DFT results

Crystal	Space group	Case	Theory	Lowest optical phonon frequency at Γ (imaginary shown as negative) [cm⁻¹]
In-Sn-Pb compound In₂SnPb	I4̄m2	uniaxial [010] strain of -2%	DFT (r2SCAN)	42.78
Hg₅S₂Te₃	R3m	-	PET-OMat-S (machine-learned potential)	13.73